Simulation summary

Ti6Nb3FeIr2 (Cmmm)
functional: PET-OMat-S (machine-learned potential)
G_Hill: 49.30 GPa
aggregate Young's modulus Y (VRH): 133.9 GPa
Poisson's ratio (Hill): 0.358
polycrystalline longitudinal sound velocity: 5.052 km s⁻¹
transverse wave speed cT in a polycrystalline solid: 2.378 km s⁻¹
Debye characteristic temperature from elastic data: 316.4 K

NiBaS₃ (P6₃/mmc)
functional: DFT-HSE06
remark: doubtful
calculated VBM–CBM gap: 0.63 eV

SbS₂H (R3m)
functional: HSE06+D3(BJ)
calculated VBM–CBM gap: 0.00 eV

Zn₂Mg₂S₃Se (P3m1)
functional: DFT-PBEsol
remark: without LO-TO splitting
maximum zone-center phonon frequency (no LO-TO splitting): 383 cm⁻¹

CuNiMg₂ (Fm3̄m)
functional: PBEsol+DMFT
largest paramagnetic-state d-shell local moment at long times: 0.062 μB
maximum short-time (τ = 0) d-shell moment: 0.847 μB
quasiparticle mass enhancement: 1.138

Al₃Co₂Cu (I4/mmm)
functional: DFT-HSE06
volume: 11.7 Å^3/atom

RhRb₃H₆ (Fm3̄m), at a pressure of 3 GPa
functional: AK13
lowest photon energy hν with α ≥ 10 μm⁻¹: 5.568 eV
reflectance (589 nm): 7.654 %
refractive index at a wavelength of 589 nm: 1.765
extinction coefficient k at 589 nm: 0.000
refractive index at a wavelength of 193 nm: 1.704
extinction coefficient k at 193 nm: 1.381

Sn₂Ga₃PdZn₃ (P6̄2m)
functional: DFT-r2SCAN
remark: doubtful: it relaxed to a cell whose proportions differ from the given one's by over 8%
volume: 19.0 Å^3/atom